Computed values

rev-vdW-DF2 gives O(ads) on Rh(111) predosed with C to 4.0 atoms per nm² (cell cross-section 1.01 nm^2) a shortest O-Rh distance (adsorbate O, surface Rh) of 1.99 Å.